We ran DFT (PBEsol) on a substitutional Ta impurity at the Mo site (site 1 of 2) in beta-gadolinium molybdate [P-421m, #113] (1-in-6 replacement) and found that its unit-cell edge length a is 7.416 Å, its c-axis length is 10.71 Å, its average bond length at the dopant site (4 nearest neighbors) is 1.845 Å and its ΔV_atom/V_atom is 0.795 %.
When the (100) surface plane of Cu5Co2 [Immm, #71] (3.7-Å-thick slab) is calculated with MEAM (force field), the surface energy is 1.53 J m⁻².
We ran HISS+SOC on the (010) surface plane of RuTaSi [P21/m, #11] (5.6-Å-thick slab) (remark: doubtful: it includes the strain energy of another functional's geometry) and found that its surface energy is 3.18 J m⁻².
We ran HISS on a substitutional Sb impurity at the Nb site in NbTiCN [I41md, #109] (1-in-8 replacement) and found that its average DOS within approximately ±0.4 eV of the Fermi level is 0.232 states/eV per atom.
We ran BEEF-vdW on a substitutional C impurity at the P site (9-fold site) in Co6MgP4 [P-6m2, #187] (1-in-12 replacement) and found that its substitutional energy is 2.87 eV.
When a substitutional W impurity at the Pd site in Pd2Ta [Immm, #71] (1-in-18 replacement) is calculated with DFT (PBEsol), the substitutional energy is 2.24 eV.
We ran rSCAN on B substituting for Al in InGa2AlSb4 [I-42m] (1 in 5) (remark: doubtful: it includes the strain energy of another functional's geometry) and found that its substitutional energy is 1.87 eV.
When N substituting for C (site 2 of 2) in Zr5NbC6 [C2/m] (1 in 18) is calculated with SevenNet-l3i5 (machine-learned potential), the substitutional energy is -1.78 eV.
When the (110) surface plane of CoRuBaO5 [C2/c, #15] (10.4-Å-thick slab) is calculated with hybrid DFT (HSE06) (remark: doubtful), the calculated band-gap energy is 1.69 eV.
When a neutral vacancy on the La sublattice in Sn3La3Ca2 [P63/mcm, #193] (32 atoms/cell) is calculated with r2SCAN+rVV10, the average DOS within approximately ±0.4 eV of the Fermi level is 0.389 states/eV per atom.
We ran r2SCAN+D3(BJ) on ZrGeSSe3 [Cmc21, #36] and found that its hole effective mass (harmonic mean over directions) is 0.521 m0.
We ran DFT (PBEsol) on MoW4Nb [Amm2, #38] and found that its cell volume per atom is 15.9 A^3/atom.
We ran DFT (PBEsol) on a neutral Cu vacancy in Ru2NiCu [P2/m] (32-atom cell, from the pure elements) and found that its formation energy E_f is 1.78 eV.
When the (10-10) surface plane of Al2In3Ti3 [P-62m, #189] (12.8-Å-thick slab) is calculated with HSE12s (remark: doubtful: it includes the strain energy of another functional's geometry), the surface energy is 1.39 J m⁻².
We ran hybrid DFT (HSE06) on Co12NiPd3 [P-6m2] (remark: doubtful: the cells may be in different spin or electronic states, so their differences needn't come from the stated change) and found that its magnetization M is 1.48 μB/atom.
When CuTiB [Cmcm, #63] is calculated with DFT (PBEsol), the lowest ω_opt(Γ) (< 0 if imaginary) is 186.6 cm^-1.